Simulation summary

According to r²SCAN+SOC, Pd6AuCu in P4/mmm (remark: doubtful) has a density of states within about 0.2 eV of the Fermi level of 1.000 states/eV per atom.
According to r²SCAN, the lanthanum platinum silicide La₂Pt₅Si₂ in P4/mmm, #123 (on the lattice of Y2Pt5Si2) has a bulk modulus of 209 GPa.
According to PBEsol+U, the rubidium manganese oxide Rb₃MnO₄ in I4̄2m, #121 (at 0.5 GPa) has a magnetic moment of 0.2 μB/atom.
At the r²SCAN level, intermetallic Mo₂Ag₂NiAl₃ in P4mm, #99 shows a magnetic moment of 0.2 μB/atom.